Within rev-vdW-DF2, the band of the symmetric N-C stretch of CH3 bonded to N (one mode per cell) at the reacting site after the step SiMe3(NMe2) → SiMe3* + NMe2* on bare Mo(110) (1.1 nm² cell) (remark: such values missed their lab check in r2SCAN+rVV10; the product may have lower forms) is found to have a harmonic wavenumber of 894 cm-1. L12 Al3Sc Σ5 (310)[001] STGB containing Zn substituted for Al (1.89 solute atoms per nm²) was studied in DFT-r2SCAN, where its shortest Zn-Al distance equals 2.61 Å, its shortest Zn-Sc distance equals 3.00 Å and its expansion normal to the boundary, relative to the clean one equals -0.04 Å. Within rev-vdW-DF2, hydrogen transfer from Si3H8* to the Sc/Si-terminated ScSi(010) surface (c < a < b axis convention) to give SiH3SiH2SiH2* and H* (remark: not checked against measurements; an adsorbate has partly split) is found to have a reaction energy (each species adsorbed separately) of -0.30 eV. The reaction La(THF)* + THF(g) → La(THF)2* at a top La atom (originally bonded to 8 Cl) on LaCl3(10-10) (1.96 nm² cell) was studied in RPBE//r2SCAN+rVV10 (remark: not checked against measurements; a state may be metastable), where its reaction energy of the ligand's uptake equals 0.41 eV. RuCl4 adsorbed on Ru/Si-terminated CsCl-type RuSi(110) precovered with 12.3 H per nm² (0.97 nm² cell) was studied in optB88-vdW//rev-vdW-DF2 (remark: the same calculation in rev-vdW-DF2 missed its lab check on clean surfaces; the surface itself rearranges; the layer rearranges into a higher form than its reference, and a lower one may exist), where its adsorption energy (negative if bound) equals -2.22 eV and its change in adsorption energy from the clean surface (positive if weaker) equals 2.04 eV. SiF adsorbed on Pt(111) was studied in rev-vdW-DF2, where its shortest bond from adsorbate Si to surface Pt equals 2.29 Å and its F-Si bond length within the adsorbate equals 1.59 Å. Within RPBE, the Si vacancy in the terminating Si layer of C49 TiSi2(021) (top atoms shifted to the lowest form found in the cut's own cell) (remark: not checked against measurements; its lowest form is 2 × Si vacancy plus Si adatom; may depend on the cell's size; uses lower magnetic states in which it wasn't relaxed) is found to have an effective formation energy (against the bulk, stoichiometric crystal at 300 °C) of 0.38 eV. Within r2SCAN with a full core hole, an O atom (neighbours Ga at 1.87 Å (which has 5 O), Ga at 1.92 Å (4 O), In at 2.33 Å (6 O), In at 2.45 Å (6 O); 1.84 Å from the defect) at an O vacancy (charge +2; the missing O was bonded to 3 In and 1 Ga; nearest metals In at 2.1 Å, Ga at 2.4 Å, In at 2.5 Å, In at 2.7 Å and Ga at 3.3 Å) in amorphous In-Ga mixed oxide with a molar In-to-Ga ratio of 3:1 (1 eV broadening, energy scale calibrated to ZnO's measured peak) (remark: such values missed their lab check; a learned potential made the glass) is found to have an onset of the O K-edge absorption (where the cross-section reaches 0.25 Mb) of 532.04 eV, a centroid of the O K-edge absorption (over 528 to 548 eV) of 538.76 eV, a peak energy of the O K-edge absorption (1st of 3 peaks) of 533.9 eV, a peak energy of the O K-edge absorption (2nd of 3 peaks) of 539.1 eV and a peak energy of the O K-edge absorption (3rd of 3 peaks) of 542.3 eV.